Sn4S6TeSe in Cm by r²SCAN+D3(BJ) → density 4.784 g/cc, avg. NN distance rNN 2.592 angstrom, lattice parameter a 16.25 angstrom, length of lattice vector b 3.746 angstrom, unit-cell parameter c 12.83 angstrom, lattice parameter β (conventional cell) 129.0 degrees
tetragonal TaRu5Si4 in P4/mmm by LDA → calculated electronic band gap 0.00 eV
monoclinic Be2Si2Bi3Sb in C2 by HSE06 → calculated direct gap Eg,dir 1.084 eV
trigonal Pb2SnS2Te in P-3m1 by PET-OMAD-S (machine-learned potential) (remark: without LO-TO splitting) → highest-frequency Γ mode without LO–TO splitting 196 cm-1
trigonal HfSn2S3Se3 in P3m1 by rVV10 → average volume per atom 25.0 A^3/atom
orthorhombic SrMg4InPd2 in Immm by SevenNet-0 (machine-learned potential) → GH 15.97 GPa, Hill Young's modulus EH 42.66 GPa, highest Γ-point phonon frequency of the simulation cell 261.3 cm-1, Poisson's ratio (Voigt–Reuss–Hill average) 0.336, vL (polycrystal) 3.747 km s⁻¹, polycrystalline transverse sound velocity 1.862 km s⁻¹
tetragonal Cd2OTe in I-42d, ε_biax = +1.5% in the (001) plane by r2SCAN (remark: without LO-TO splitting) → highest-frequency Γ mode without LO–TO splitting 406 cm-1
cubic CsKGeCl6 in F-43m by LDA+SOC → average volume per atom 25.1 A^3/atom